2H-MoSe2 (P63/mmc) with Hf on 4.17% of the Mo sites (6.7×10²⁰ cm⁻³), bulk layered crystal, periodic array of neutral dopants, at the undoped r2SCAN+rVV10 lattice, no spin-orbit coupling
functional: HSE06 on r2SCAN+rVV10 geometries
remark: not checked against measurements
calculated band gap E<sub>g</sub> of the undoped host: 1.388 eV

amorphous indium gallium zinc oxide with an atomic ratio of In:Ga:Zn = 1:1:4, O atom (bonded to 4 Zn; 2.65 Å from the defect) at interstitial H (charge -1; as H on metal; nearest metals Zn at 1.9 Å, In at 1.9 Å, Zn at 2.2 Å, Zn at 2.5 Å and Zn at 3.2 Å)
functional: LAK on r2SCAN geometries
remark: such values missed their lab check; a learned potential made the glass; usually not the lowest form at this charge; includes a lasting rearrangement of the glass
¹⁷O quadrupole coupling constant (C_Q): 1.52 MHz

reaction IrCp(CO)2* → Ir(cyclo[CCHCHCHCH])(CO)2* + H* on Ir(211) precovered with 5.5 H per nm², 1.82 nm² cell
functional: harmonic transition-state theory on r2SCAN+rVV10//rev-vdW-DF2
remark: the same calculation in rev-vdW-DF2 missed its lab check on clean surfaces' barriers; an adsorbate's ring lies on the surface, and has nearly left its metal; may be too fast, as any rise to the separated fragments isn't counted
lg(k<sub>fwd</sub>/s⁻¹) at 200 °C: 7.7
lg(k<sub>fwd</sub>/s⁻¹) at 300 °C: 8.9
lg(k<sub>fwd</sub>/s⁻¹) at 400 °C: 9.7

zinc-blende GaAs (F-43m), interstitial Ta atom (Ta<sub>i</sub>), net spin 2 μB at charge +1 and 1 μB at charge 0
functional: HSE06 + one-dimensional multiphonon theory
remark: other routes probably dominate; depends on where the coupling is taken; such values missed their lab check badly, and real capture can be far faster
σ<sub>n</sub> (direct multiphonon, 300 K, q = +1): 6.3e-18 cm²
σ<sub>n</sub> (direct multiphonon, 150 K, q = +1): 6.8e-18 cm²
σ<sub>n</sub> (direct multiphonon, 450 K, q = +1): 5e-18 cm²
electron capture coefficient C<sub>n</sub> at 300 K by direct multiphonon capture, initial charge state +1: 3e-10 cm³/s
activation energy of the electron capture cross-section near 300 K, charge state +1: -0.01 eV

zinc-blende InAs (F-43m), Nb substitutional on In (Nb<sub>In</sub>), charge +1, 1 unpaired electron, no free-carrier scattering, 1e20 defects/cm³
functional: HSE06 (partly with r2SCAN force constants) + T-matrix and Boltzmann transport
remark: the same calculation in r2SCAN missed its lab check on dopants that give free carriers; the defect's scattering is probably a little low; leaves out scattering by the defect's spin or reorientation; from a small supercell, whose images affect the defect strongly
κ<sub>lat</sub> at 300 K with the defect modeled as a pure force-constant perturbation: 17.1 W/(m K)

Ge on Ir's site in amorphous Ir45Ta55, mean over sites
functional: PBEsol on r2SCAN geometries
remark: not checked against measurements; a learned potential made the glass; only 2 sites gave a value
formation energy of the substitutional atom, bulk Ge and Ir references: 0.56 eV

monoclinic ZrO<sub>2</sub> (P2<sub>1</sub>/c), Si–Ge defect pair (Si<sub>Zr</sub>–Ge<sub>Zr</sub>), charge 0, atom: Ge with 5 O at 1.82 to 1.95 Å, part of the defect
functional: r2SCAN
Ge Bader charge q (ground state): 2.45 e

cleavage of the Si–O bond in the Al silicate model cluster Si(OH)<sub>3</sub>-OAl(OH)<sub>2</sub>(H<sub>2</sub>O) by aqueous H<sub>3</sub>PO<sub>4</sub>, 3 further explicit waters, etchant at 1 mol/L, associative path
functional: ωB97M-V/C-PCM//B3LYP-D4
remark: this method missed its lab check; the change with temperature is unreliable; the metal has fewer neighbors than in many solids, so may react far more easily than its film; the metal may hold too few waters; forms with a further bridge, which can be much lower, were left out
common logarithm of the transition-state theory (TST) rate per bond per second in 1 molar etchant at 80 °C: 5.5
common logarithm of the transition-state theory (TST) rate per bond per second in 1 molar etchant at 160 °C: 4.5

ferroelectric orthorhombic HfO<sub>2</sub>, H–Ti defect pair (H<sub>i</sub>–Ti<sub>Hf</sub>), charge -3, spin 1, about C1 symmetry, nucleus: Hf with 7 O at 2.06 to 2.23 Å, 3.37 Å from the atom with the most spin
functional: DD-PBE0 on HSE06 geometries
remark: hardly checked against measurements for such a metal; the electron may be partly the host's own; the isotropic part lacks core polarization
isotropic component of the ¹⁷⁷Hf hyperfine tensor: 3.19 MHz
axial part (A∥ − A<sub>iso</sub>)/2 of the ¹⁷⁷Hf hyperfine tensor: 0.12 MHz

otherwise clean AlAs(110), reaction Ga(C2H5)2* → GaC2H5* + H* + C2H4(g) (β-hydride elimination; the group's β H atom goes to a surface Al atom that is three or more bonds from its site) at two bonded surface atoms (Al-H and As-Ga(C2H5)2), 1.36 nm² cell
functional: transition-state theory on RPBE//r2SCAN+rVV10
remark: not checked against measurements
common logarithm of the reaction rate constant over the barrier (s⁻¹) at T = 400 °C: 3.9
common logarithm of the reaction rate constant over the barrier (s⁻¹) at T = 550 °C: 5.5
common logarithm of the reaction rate constant over the barrier (s⁻¹) at T = 700 °C: 6.6

pristine CoSi<sub>2</sub>(111) terminated by a complete Si–Co–Si triple layer, surface Co atom (bonded to 7 Si, and to O and Ru of the adsorbate; 0.7 Å below the adsorbate-free surface's top heavy atom) beside reacted RuO4 (split into O3Ru (on Co and Si) and O (on Co and Si)), coverage 0.91 per nm²
functional: r2SCAN ΔSCF on r2SCAN+rVV10 geometries
remark: its lab check passed, but had no case like this; other products may be lower
Co 2p3/2 core-level shift with respect to the substrate line: -0.46 eV
initial-state contribution to the substrate-referenced cobalt 2p3/2 binding-energy shift: -0.19 eV
final-state component of the Co 2p3/2 CLS (referenced to the substrate line): -0.27 eV

amorphous SiO<sub>2</sub> surface with a coverage of 4.1 OH/nm², etch step (*O)SiF3 + CHF3(g) → *OCHF2 + SiF4(g) (CHF3 breaking the last Si-O back bond; once the site has reacted with 2 HF), at the Si that starts bonded to F at 1.56, F at 1.57, F at 1.57 and O at 1.60 Å, whose 1.60 Å bond breaks, 1.45 nm² cell
functional: rev-vdW-DF2//r2SCAN+rVV10
remark: not checked against measurements; one patch of a glass that a learned potential made; one site of one small amorphous model; the surface is metastable, as it has a lower form
adsorption energy E<sub>ads</sub> before reaction (negative = exothermic): -0.26 eV
E<sub>rxn</sub> (non-interacting products minus non-interacting reactants): 0.17 eV
reaction energy ΔE at the most favourable site found (isolated reactants to isolated products): -0.14 eV
energy change on forming the adsorbed products from the separated reactants: -0.07 eV

Mn at the Σ3(110) twist GB in bcc Mo, substituting for Mo, 4.75 solute atoms per nm²
functional: PBEsol
m_Mn, magnetic moment of the Mn solute: 2.26 μB

amorphous indium gallium zinc oxide with an atomic ratio of In:Ga:Zn = 2:1:2, O atom (bonded to 1 In, 1 Ga and 2 Zn; 3.31 Å from the defect) at an O vacancy with one H 3.5 Å away (charge -1; as H on metal; the missing O was bonded to 2 In and 1 Zn; the metals nearest to the vacant site are In at 1.6 Å, Zn at 1.7 Å, Zn at 1.8 Å, In at 3.6 Å and Zn at 4.0 Å)
functional: LAK on r2SCAN geometries
remark: such values missed their lab check; a learned potential made the glass; metals trap two of the electrons, and in HSE06 such forms are almost never as stable as charge +1
¹⁷O quadrupole coupling constant (C_Q): 2.25 MHz

cubic Ag (Fm-3m), vacancy-assisted Si migration, on Ag's site, paired with a vacancy of Ag
functional: r2SCAN
remark: this method missed its lab check on differences between solutes
activation energy of diffusion with equilibrium vacancies: 1.16 eV
extrinsic diffusion activation energy (fixed vacancy concentration): 0.32 eV

amorphous indium-zinc oxide (5:1 In:Zn), Zn atom (bonded to 4 O; 2.37 Å from the defect) at interstitial H (charge -1; as a hydroxyl; nearest metals Zn at 2.4 Å, In at 2.6 Å, In at 2.9 Å, In at 3.0 Å and In at 3.0 Å)
functional: HSE06 on r2SCAN geometries
remark: such values missed their lab check; a learned potential made the glass; the structure isn't a minimum in HSE06; it may ionize in a larger cell; metals trap two of the electrons, and in HSE06 such forms are almost never as stable as charge +1; includes a lasting rearrangement of the glass
zinc-67 quadrupolar coupling C_Q: 16.1 MHz

cubic Zn<sub>4</sub>SeS<sub>3</sub> (P-43m), H substitutional on S (H<sub>S</sub>), an ordered alloy
functional: G0W0 from r2SCAN + r2SCAN relaxation energies
remark: the host's gap may be too narrow; not converged with the cell's size; not checked against measurements
ε(+/-) − E<sub>v</sub>: 2.48 eV

reaction of F⁻ and NH<sub>4</sub>⁺ with GeH(OH)<sub>2</sub>-GeH<sub>3</sub> in water breaking the Ge-Ge bond (cluster model of Ge), 3 further explicit waters, etchant at 1 mol/L, its parts already together, direct path with no adduct
functional: PBE0-D3(BJ)/SMD//B3LYP-D4
remark: this method missed its lab check; ωB97M-V's barriers for Ge and SiGe are far above those from measured etch rates
activation free energy at 25 °C (largest rise from the reactants or any earlier minimum): 119.2 kJ mol⁻¹
log10 of the reaction rate per bond in 1/s from the Eyring equation at 25 °C with the preassociated etchant complex at 1 M: -8.1

C-type Y<sub>2</sub>O<sub>3</sub>, O–Hf defect pair (O<sub>i</sub>–Hf<sub>Y</sub>), charge 0, spin 1/2, on the Y site with 6 O at a mean 2.28 Å, about C1 symmetry, nucleus: O with 1 Hf at 2.11 Å, 1 O at 2.16 Å and 3 Y at 2.29 to 2.52 Å, part of the defect and with the most spin
functional: HSE06
remark: this charge is never the stable one
¹⁷O Fermi contact term: -54.2 MHz
¹⁷O anisotropic hfi parameter (A∥ − a)/2: -94.9 MHz
¹⁷O C<sub>Q</sub>: -10.7 MHz
electric field gradient asymmetry parameter: 0.09
atomic spin population (Voronoi partitioning): 0.602 electrons
PAW-sphere s spin population of the atom: 0.011 electrons

gaseous TeH(NiPr2), name: (diisopropylamido)hydridotellurium
functional: binary-encounter-Bethe (BEB) theory on G0W0 levels//ωB97X-D3(BJ)
remark: not checked against measurements
energy of the electron-impact ionisation cross-section maximum: 68 eV

gas-phase addition of Si<sub>2</sub>H<sub>6</sub> to Nb((CH<sub>3</sub>)<sub>3</sub>CN)(N(CH<sub>3</sub>)<sub>2</sub>)3 to give Nb(SiH<sub>3</sub>NC(CH<sub>3</sub>)<sub>3</sub>)(N(CH<sub>3</sub>)<sub>2</sub>)3(SiH<sub>3</sub>) (with Si<sub>2</sub>H<sub>6</sub> as the second reactant)
functional: PBE0-D3(BJ)//ωB97X-D3(BJ)
remark: not checked against measurements
enthalpy barrier at 298 K with respect to the free reactants on the singlet potential energy surface: 68.4 kJ mol⁻¹

reaction Ru(Me-amd)2(CO)2* → Ru(Me-amd)(CO)2* + Me-amd* on Ru(10-15) precovered with 5.9 Al per nm², 1.69 nm² cell, Me-amd: N,N'-dimethylacetamidinate
functional: r2SCAN+rVV10//rev-vdW-DF2
remark: the same calculation in rev-vdW-DF2 missed its lab check on clean surfaces' barriers; DFT didn't follow the whole path; it binds differently on the clean surface
transition-state energy relative to that on the clean surface, both referenced to the gas phase: 1.67 eV

reaction HfCpCl3* + Si* → HfCpCl2* + SiCl* on Si-terminated HfSi(210) (axes b < c < a)
functional: harmonic transition-state theory on RPBE//rev-vdW-DF2
remark: no saddle, and the path may rise further
log₁₀(k<sub>1</sub>/s⁻¹), forward step, per site with θ = 1 for each adsorbed reactant, T = 200 °C: 3.9
log₁₀(k<sub>1</sub>/s⁻¹), forward step, per site with θ = 1 for each adsorbed reactant, T = 300 °C: 5.5
log₁₀(k<sub>1</sub>/s⁻¹), forward step, per site with θ = 1 for each adsorbed reactant, T = 400 °C: 6.6
log10 of the site-normalized backward rate constant in s⁻¹ at unit coverages, 300 °C: 4.4

additional O atom in a-Cu<sub>50</sub>Ta<sub>50</sub>, in one cell, at the most stable site, with nearby atoms Ta 2.02, Ta 2.05, Ta 2.09, Ta 2.11 Å away
functional: r2SCAN
remark: a learned potential made the glass
wavenumber of the lowest of three localised oxygen modes in a rigid host: 393 cm⁻¹
partial-Hessian vibrational frequency (only the O atom displaced, middle of three modes): 428 cm⁻¹
frequency of the highest of three localized O vibrations with the host held fixed: 623 cm⁻¹